| crystal | system | method | remark | result |
|---|---|---|---|---|
| H-transfer step from adsorbed CH₃C(C)C(C)CH₃ to the Ru(0001) surface, CH₃C(C)C(C)CH₃* → CH₃C(C)C(C)CH₂* + H* | - | harmonic transition-state theory on RPBE//rev-vdW-DF2 | - | log10(kf/s⁻¹) at 200 °C 3.9; log10(kf/s⁻¹) at 300 °C 5.5; log10(kf/s⁻¹) at 400 °C 6.6; log10(k_rev/s⁻¹) at 300 °C, per site at unit coverages 6.2 |
| reaction Rh(cod)* → Rh(cyclo[CH2CH2CHCHCH2CHCHCH])* + H* on Rh(211) | cod: 1,5-cyclooctadiene | harmonic transition-state theory on RPBE//rev-vdW-DF2 | - | log10(kf/s⁻¹) at 200 °C 6.5; log10(kf/s⁻¹) at 300 °C 7.5; log10(kf/s⁻¹) at 400 °C 8.2; log10(k_rev/s⁻¹) at 300 °C, per site at unit coverages 6.7 |
| the reaction Mo(N(CH3)2)* + O* → Mo(CH3NCH2)* + OH* on Mo(321) | - | harmonic transition-state theory on r2SCAN+rVV10//rev-vdW-DF2 | the same calculation in rev-vdW-DF2 missed its lab check on barriers | log10 of the forward rate constant in s⁻¹ at 200 °C, per site at unit coverages -0.7; log10 of the forward rate constant in s⁻¹ at 300 °C, per site at unit coverages 1.5; log10 of the forward rate constant in s⁻¹ at 400 °C, per site at unit coverages 3.1; log10(k_rev/s⁻¹) at 300 °C, per site at unit coverages 1.3 |
| reaction of adsorbed hfac with adsorbed NH₃ to give adsorbed Hhfac and adsorbed NH₂ on Ir(211) | Hhfac: hexafluoroacetylacetone (enol), hfac: hexafluoroacetylacetonate | harmonic transition-state theory on r2SCAN+rVV10//rev-vdW-DF2 | the same calculation in rev-vdW-DF2 missed its lab check on barriers; a lower minimum lies just before the saddle | log10 of the forward rate constant in s⁻¹ at 200 °C, per site at unit coverages -0.2; log10 of the forward rate constant in s⁻¹ at 300 °C, per site at unit coverages 2.0; log10 of the forward rate constant in s⁻¹ at 400 °C, per site at unit coverages 3.5 |